Simulation summary

formula, space group, measured, functional, bulk elastic modulus [GPa]
GeC7, "P-43m, cubic", -, PET-OMAD-S (machine-learned potential), 323
alpha-Mg, -, "bulk modulus = 34 GPa (polycrystal, 293 K)", PET-OMAD-S (machine-learned potential), 35